First-principles data

Within MS2, monoclinic CuAgSc$_2$S$_3$Te (Cm) is found to have a m$_h$* (harmonic average over directions) of 0.818 mₑ.